Ba₁₅PbHf₁₆O₄₈ [Cm] | DFT-PBEsol | enthalpy of formation -3.4 eV per atom
vanadium [Pm-3m], spin-restricted | DFT-r2SCAN | enthalpy of formation 0.0 eV per atom
Co₇IrPd₂₄ [Pm-3m] | DFT-r2SCAN | enthalpy of formation 0.0 eV per atom
Y4BiIn3(AsO4)8 [I-42m] | B3LYP | enthalpy of formation -2.0 eV per atom
Sr₂₄Ca₇NiO₃₂ [R3m] | PBE0 | enthalpy of formation -2.8 eV per atom
cesium thiocyanate [Pnma] | r²SCAN+rVV10 | enthalpy of formation -0.6 eV per atom [experimental value: formation enthalpy -50 kcal/mol (298 K, thiocyanate)]
AgCu3Ga4Te8 [P1] | r²SCAN+rVV10 | enthalpy of formation -0.3 eV per atom
K₂CeO₃ [C2/m] | DFT-r2SCAN | enthalpy of formation -2.6 eV per atom
Ti₃GeO₈ [C222] | DFT-HSE06 | enthalpy of formation -2.8 eV per atom
Zr5O2 [C2/c] | DFT-r2SCAN | enthalpy of formation -1.7 eV per atom
wurtz-stannite AgCd₂GaS₄ | DFT-r2SCAN | enthalpy of formation -0.7 eV per atom
Be8Sn7SiAs12P4 [P1] | r²SCANh | enthalpy of formation -0.3 eV per atom
ThCu2Al3 [P6/mmm] | DFT-r2SCAN | enthalpy of formation -0.5 eV per atom
Ag₃GeS₄ [I-42m] | r²SCANh | enthalpy of formation -0.2 eV per atom
Gd₃AsS₂ [P-3m1] | DFT-r2SCAN | enthalpy of formation -2.1 eV per atom
Au₂HfAl [Fm-3m] | DFT-r2SCAN | enthalpy of formation -0.5 eV per atom
Ba2OSe [P4/nmm] | r²SCAN+rVV10 | enthalpy of formation -2.6 eV per atom
TaMoC [C2/m] | DFT-r2SCAN | enthalpy of formation -0.4 eV per atom
Cu₆SnWS₈ [P-4m2] | DFT-HSE06 | enthalpy of formation -0.4 eV per atom
Sr₃₂V₇MoN₃₂ [P1] | DFT-r2SCAN | enthalpy of formation -1.1 eV per atom
PtGaSn [F-43m] | r²SCAN+rVV10 | enthalpy of formation -0.5 eV per atom
AuO [C2/m] | DFT-r2SCAN | enthalpy of formation -0.1 eV per atom
CaMg₃Cu [Cmmm] | DFT-r2SCAN | enthalpy of formation -0.1 eV per atom
Sc₃SnN₂ [P6₃/mmc] | r²SCAN+rVV10 | enthalpy of formation -1.7 eV per atom